First-principles data

Task: estimate the vdW-DF2 result for Ca2RhF8(001) (C2/m) (d_slab = 8.5 Å) (remark: doubtful: it includes the strain energy of another functional's geometry).
Answer: specific surface energy 0.62 J/m^2

Q: What does DFT-PBEsol give for a film, in (101) orientation, of LaRu2Sb2 (thickness: approx. 8 Å, indexing: ordered cell, substitution: As for outermost Sb)?
A: The avg. NN distance rNN is 2.508 Å, the out-of-plane distance between the outermost atoms is 6.796 Å and the minimum distance d_min from a substitution site to any atom in the rest of the slab is 2.420 Å.

Q: What does HLE17 give for Sn_Sb in Al6As5Sb (R3) (1 out of 4)?
A: The maximum local spin moment is 0.200 μB.

Task: estimate the DFT-PBEsol result for NbPd2(110) (I4/mmm) (d_slab = 4.7 Å).
Answer: specific surface energy 1.92 J/m^2

Task: estimate the DFT-r2SCAN result for neutral V_Zn in Sc4IrNi2Zn (R-3m) (32 atoms per supercell, pure elements as reference).
Answer: formation enthalpy 0.97 eV

Task: estimate the DFT-HSE06 result for MgPd6Ag5 (Cmmm).
Answer: calculated band gap 0.00 eV

Q: What does DFT-HSE06 give for neutral V_Rh in ScRhGaAl4 (P4/mmm) (28 atoms per supercell, pure elements as reference) (remark: doubtful: it includes the strain energy of another functional's geometry)?
A: The formation enthalpy is 4.23 eV.

Q: What does HISS give for La3CSb(10-10) (P63/mmc) (d_slab = 12.1 Å)?
A: The calculated band gap is 0.00 eV.

Task: estimate the r2SCAN+D4 result for a neutral N vacancy (site 3 of 3) in In2NAs (P1) (24-atom cell).
Answer: calculated E_LUMO − E_HOMO 0.000 eV

Task: estimate the WC result for MnCo3Al4 (P4/mmm) (remark: doubtful: it includes the strain energy of another functional's geometry).
Answer: ΔEf -0.52 eV/atom

Task: estimate the DFT-HSE06 result for YSc3O6 (Pmn21).
Answer: average volume per atom 11.1 Å³ per atom

Q: What does DFT-r2SCAN give for CaMg2Rh(010) (Pnma) (d_slab = 7.8 Å)?
A: The DOS within ~0.2 eV of EF is 0.463 states/eV per atom.

Q: What does DFT-r2SCAN give for Ca3Mg2In2 (Immm)?
A: The DOS within ~0.2 eV of EF is 0.422 states/eV per atom.

Task: estimate the DFT-r2SCAN result for the (10-11) facet of geikielite (magnesium metatitanate) (R-3) (d_slab = 4.2 Å).
Answer: specific surface energy 1.27 J/m^2

Task: estimate the MACE-MPA-0 (machine-learned potential) result for Cd_Si (site 2 of 2) in 4H-silicon carbide (1 out of 16).
Answer: substitution energy E_sub 4.34 eV

Q: What does DFT-PBEsol give for Fe4Pt2Pd2Ni(100) (C2/m) (d_slab = 5.4 Å)?
A: The DOS within ~0.2 eV of EF is 0.960 states/eV per atom, the electron spin polarization in an energy window around EF is -60.11 % and the maximum local spin moment is 3.104 μB.